DFT results

When rhombohedral HgTl₄P₄Te in R3m is calculated with DFT-PBEsol, the formation energy is 0.15 eV/atom. We ran vdW-DF on monoclinic PdHCl₆ in C2/m and found that its formation energy is -0.47 eV/atom. When Ba3CaGe2O8 in P-3m1 is calculated with DFT-PBEsol, the formation energy is -2.55 eV/atom. When monoclinic VSnSe₄ in C2/m is calculated with rev-vdW-DF2, the formation energy is -0.45 eV/atom.